Simulation summary

r²SCAN predicts that tetragonal lutetium pyrogermanate has an electric field gradient Vzz at Lu of 15.3 ×10²¹ V/m², a lutetium electric field gradient (EFG) asymmetry parameter of 0.82, a magnitude of e²qQ/h at the Lu site of 1289 MHz, a highest Lu NQR frequency of 257 MHz, an electric field gradient Vzz at Ge of -8.23 ×10²¹ V/m² and a germanium electric field gradient (EFG) asymmetry parameter of 0.46. r²SCAN gives tetragonal Sc1 Sn1 Y1 in P4/nmm, no. 129 an electric field gradient Vzz at Y of -4.07 ×10²¹ V/m², an yttrium electric field gradient (EFG) asymmetry parameter of 0.00, an electric field gradient Vzz at Sc of -1.96 ×10²¹ V/m², a scandium electric field gradient (EFG) asymmetry parameter of 0.00, a magnitude of e²qQ/h at the Sc site of 10.4 MHz and a highest Sc NQR frequency of 2.23 MHz. r²SCAN gives orthorhombic Ca1 Cu2 O4 in Pbcm, no. 57 an electric field gradient Vzz at Ca of -2.60 ×10²¹ V/m², a calcium electric field gradient (EFG) asymmetry parameter of 0.18, a magnitude of e²qQ/h at the Ca site of 2.56 MHz, a highest Ca NQR frequency of 0.547 MHz, an electric field gradient Vzz at Cu of -11.6 ×10²¹ V/m² and a copper electric field gradient (EFG) asymmetry parameter of 0.12. r²SCAN+U predicts that rhombohedral Fe1 Ni2 O6 Sn1 in R3, no. 146 has an electric field gradient Vzz at Fe of 2.55 ×10²¹ V/m², an iron electric field gradient (EFG) asymmetry parameter of 0.00, an electric field gradient Vzz at Sn of 4.65 ×10²¹ V/m² and a tin electric field gradient (EFG) asymmetry parameter of 0.00. r²SCAN predicts that trigonal Cd1 Np1 O6 Sc1 in P-31c, no. 163 has an electric field gradient Vzz at Np of 33.7 ×10²¹ V/m², a neptunium electric field gradient (EFG) asymmetry parameter of 0.00, an electric field gradient Vzz at O of 3.56 ×10²¹ V/m², an oxygen electric field gradient (EFG) asymmetry parameter of 0.57, a magnitude of e²qQ/h at the O site of 2.20 MHz and a highest O NQR frequency of 0.625 MHz. r²SCAN gives tetragonal Fe1 Ga1 Mn1 Zn1 in I-4m2, no. 119 an electric field gradient Vzz at Mn of 4.80 ×10²¹ V/m², a manganese electric field gradient (EFG) asymmetry parameter of 0.00, a magnitude of e²qQ/h at the Mn site of 38.3 MHz, a highest Mn NQR frequency of 11.5 MHz, an electric field gradient Vzz at Fe of 1.40 ×10²¹ V/m² and an iron electric field gradient (EFG) asymmetry parameter of 0.00. r²SCAN gives orthorhombic Al3 Ge1 Sr2 in Pmm2, no. 25 an electric field gradient Vzz at Ge of -1.77 ×10²¹ V/m², a germanium electric field gradient (EFG) asymmetry parameter of 0.75, a magnitude of e²qQ/h at the Ge site of 8.39 MHz and a highest Ge NQR frequency of 1.33 MHz. r²SCAN gives rhombohedral Al1 Rh1 Y4 Zn2 in R-3m, no. 166 an electric field gradient Vzz at Rh of 2.25 ×10²¹ V/m², a rhodium electric field gradient (EFG) asymmetry parameter of 0.00, an electric field gradient Vzz at Zn of 0.57 ×10²¹ V/m², a zinc electric field gradient (EFG) asymmetry parameter of 0.00, a magnitude of e²qQ/h at the Zn site of 1.68 MHz and a highest Zn NQR frequency of 0.504 MHz. r²SCAN gives orthorhombic Al4 Ir1 Y1 in Cmcm, no. 63 an electric field gradient Vzz at Y of 6.37 ×10²¹ V/m² and an yttrium electric field gradient (EFG) asymmetry parameter of 0.19. r²SCAN gives tetragonal B1 Hf1 Ni1 Ru2 in P4/mmm, no. 123 an electric field gradient Vzz at Hf of -7.98 ×10²¹ V/m², a hafnium electric field gradient (EFG) asymmetry parameter of 0.00, a magnitude of e²qQ/h at the Hf site of 650 MHz, a highest Hf NQR frequency of 139 MHz, an electric field gradient Vzz at Ni of 1.85 ×10²¹ V/m² and a nickel electric field gradient (EFG) asymmetry parameter of 0.00. r²SCAN gives tetragonal Cu3 Mg1 Pd4 in P4/mmm, no. 123 an electric field gradient Vzz at Mg of -0.08 ×10²¹ V/m², a magnesium electric field gradient (EFG) asymmetry parameter of 0.00, a magnitude of e²qQ/h at the Mg site of 0.383 MHz, a highest Mg NQR frequency of 0.115 MHz, an electric field gradient Vzz at Pd of -1.78 ×10²¹ V/m² and a palladium electric field gradient (EFG) asymmetry parameter of 0.71. r²SCAN+U gives Ni3Fe2V(PO4)6 in R3 an electric field gradient Vzz at V of 0.69 ×10²¹ V/m², a vanadium electric field gradient (EFG) asymmetry parameter of 0.00, a magnitude of e²qQ/h at the V site of 0.868 MHz and a highest V NQR frequency of 0.186 MHz. r²SCAN predicts that La2HfRh3As4 in P-4m2 has an electric field gradient Vzz at La of -0.57 ×10²¹ V/m², a lanthanum electric field gradient (EFG) asymmetry parameter of 0.54, a magnitude of e²qQ/h at the La site of 2.83 MHz, a highest La NQR frequency of 0.589 MHz, an electric field gradient Vzz at Hf of 9.15 ×10²¹ V/m² and a hafnium electric field gradient (EFG) asymmetry parameter of 0.00. r²SCAN gives monoclinic Ca1 Fe3 N3 in P2₁/m, no. 11 an electric field gradient Vzz at Ca of -1.60 ×10²¹ V/m², a calcium electric field gradient (EFG) asymmetry parameter of 0.24, a magnitude of e²qQ/h at the Ca site of 1.58 MHz and a highest Ca NQR frequency of 0.337 MHz. r²SCAN gives orthorhombic Al2 Cu1 W1 in Cmmm, no. 65 an electric field gradient Vzz at Al of -3.98 ×10²¹ V/m², an aluminum electric field gradient (EFG) asymmetry parameter of 0.79, a magnitude of e²qQ/h at the Al site of 14.1 MHz and a highest Al NQR frequency of 3.86 MHz. r²SCAN+rVV10 predicts that monoclinic BiCmBr₆ in C2, no. 5 has an electric field gradient Vzz at Bi of -0.25 ×10²¹ V/m², a bismuth electric field gradient (EFG) asymmetry parameter of 0.59, a magnitude of e²qQ/h at the Bi site of 2.55 MHz and a highest Bi NQR frequency of 0.413 MHz. r²SCAN predicts that tetragonal In1 Rh2 Ti2 in P4/mbm, no. 127 has an electric field gradient Vzz at Ti of 4.42 ×10²¹ V/m², a titanium electric field gradient (EFG) asymmetry parameter of 0.60, a magnitude of e²qQ/h at the Ti site of 26.4 MHz, a highest Ti NQR frequency of 5.45 MHz, an electric field gradient Vzz at Rh of -3.43 ×10²¹ V/m² and a rhodium electric field gradient (EFG) asymmetry parameter of 0.55. r²SCAN predicts that tetragonal Al1 Ga4 Ni5 in P4/mmm, no. 123 has an electric field gradient Vzz at Al of 0.44 ×10²¹ V/m², an aluminum electric field gradient (EFG) asymmetry parameter of 0.00, a magnitude of e²qQ/h at the Al site of 1.55 MHz and a highest Al NQR frequency of 0.464 MHz. r²SCAN+rVV10 gives tetragonal Fr1 K1 Po4 in P4/mmm, no. 123 an electric field gradient Vzz at Po of -151 ×10²¹ V/m² and a polonium electric field gradient (EFG) asymmetry parameter of 0.01. r²SCAN predicts that Ti2FeNiPt2Al2 in P-4m2 has an electric field gradient Vzz at Al of -0.28 ×10²¹ V/m², an aluminum electric field gradient (EFG) asymmetry parameter of 0.80, a magnitude of e²qQ/h at the Al site of 1.00 MHz and a highest Al NQR frequency of 0.273 MHz. r²SCAN predicts that monoclinic Ag1 Al2 Ga2 Mg2 in C2/m, no. 12 has an electric field gradient Vzz at Mg of 0.84 ×10²¹ V/m², a magnesium electric field gradient (EFG) asymmetry parameter of 0.07, a magnitude of e²qQ/h at the Mg site of 4.05 MHz, a highest Mg NQR frequency of 1.21 MHz, an electric field gradient Vzz at Ag of 8.20 ×10²¹ V/m² and a silver electric field gradient (EFG) asymmetry parameter of 0.86. r²SCAN+U predicts that Sr2CoHfO6 in Fm-3m has an electric field gradient Vzz at O of 8.85 ×10²¹ V/m², an oxygen electric field gradient (EFG) asymmetry parameter of 0.16, a magnitude of e²qQ/h at the O site of 5.48 MHz and a highest O NQR frequency of 1.64 MHz. r²SCAN+rVV10 predicts that Tl2AgZnBr5 in Cmc21 has an electric field gradient Vzz at Ag of 2.60 ×10²¹ V/m², a silver electric field gradient (EFG) asymmetry parameter of 0.21, an electric field gradient Vzz at Zn of -1.87 ×10²¹ V/m², a zinc electric field gradient (EFG) asymmetry parameter of 0.12, a magnitude of e²qQ/h at the Zn site of 5.51 MHz and a highest Zn NQR frequency of 1.65 MHz. r²SCAN gives hexagonal Ga2 Mg3 Y3 Zn1 in P-62m, no. 189 an electric field gradient Vzz at Zn of -0.04 ×10²¹ V/m², an electric field gradient Vzz at Ga of -4.35 ×10²¹ V/m², a gallium electric field gradient (EFG) asymmetry parameter of 0.00, a magnitude of e²qQ/h at the Ga site of 18.0 MHz and a highest Ga NQR frequency of 9.00 MHz.